Compound; Space group; Method; Formation energy [eV/atom]
Mg3WO6; P21/c; r2SCAN+U; -2.66
Pt2HfO6; Cmmm; r2SCAN; -1.63
AlV3O6F2; Pmma; r2SCAN+U; -2.83
Zr3Cu2AlN; Fd-3m; PBEsol; -0.85